Simulation summary

| crystal | space group | system | method | remark | electron affinity [eV] | experiment |
|---|---|---|---|---|---|---|
| SiO2 (silicon dioxide) | Pna2_1, orthorhombic | (1 0 0) face, film 12.7 angstroms in thickness | DFT-r2SCAN | - | 4.25 | SiO2 (amorphous): electron affinity = 0.9 eV (300 K, approximate) |
| orthorhombic PdS2 | Pbca | sheet, 4 layers | DFT-r2SCAN | - | 4.80 | - |
| GeSiO4 | P-42_1m, tetragonal | (0 0 1) face, film 16.7 angstroms in thickness | revPBE | - | 5.18 | - |
| beta-AlGaO3 | C2/m, monoclinic | (1 0 0) face, film 17.7 angstroms in thickness | PBE+D3(BJ) | - | 3.82 | - |
| hexagonal-diamond Ge | P63/mmc | (0001) surface, 13.4 Å film, hydrogen-capped | DFT-HSE06 | - | 4.01 | - |
| thallium sodium fluoride TlNaF2 | R-3m, rhombohedral | (11-20) face, film 5.2 angstroms in thickness | DFT (LDA) | - | 2.57 | - |
| ZrTiO4 | Pmc21 | (110) surface, 7.2 Å film | RPBE | - | 3.99 | - |
| Hg3Cd2SeTe4 | Imm2, orthorhombic | (1 0 0) face, film 4.6 angstroms in thickness | LAK | - | 3.57 | - |
| B6P | R-3m | (0001) surface, 7.9 Å film | DFT-r2SCAN | - | 4.22 | - |
| HfSiO4 (hafnium orthosilicate) | Pmn2_1, orthorhombic | (1 0 0) face, film 7.5 angstroms in thickness | revPBE | - | 2.40 | - |
| tungsten molybdenum selenide WMoSe4 | Pmma, orthorhombic | nanosheet, 1-layer slab | vdW-DF-cx | - | 3.80 | - |
| Zn2BeS2Se | P3m1, trigonal | (11-20) face, film 5.6 angstroms in thickness | WC | - | 3.58 | - |
| In3Se2S | Cm, monoclinic | nanosheet, 2 ML | PBE+D3(BJ) | - | 4.62 | - |
| ZnGeBr6 | R3, rhombohedral | nanosheet, 3 ML | HSE06@PBE | doubtful | 5.37 | - |
| AlGaNP | P3m1, trigonal | (11-20) face, film 5.2 angstroms in thickness | DFT-PBEsol | - | 4.21 | - |
| BiSnSbTe4 | R3m, rhombohedral | nanosheet, 2 ML | rev-vdW-DF2 | doubtful | 4.48 | - |